Computed values

## 4H-SiC (P63mc), vacancy of Si next to interstitial F, 4H polytype, charge -1, spin 1, on the hexagonal site of Si, about Cs symmetry, nucleus: C with 4 Si at 1.87 to 1.90 Å, 2.93 Å from the atom with the most spin
PBEsol on HSE06 geometries results
isotropic ¹³C hyperfine coupling constant: 6.72 MHz
dipolar part of the ¹³C hyperfine interaction, (A∥ − A_iso)/2: 1.32 MHz
spin density integrated over the atom's Voronoi cell: 0.026 electrons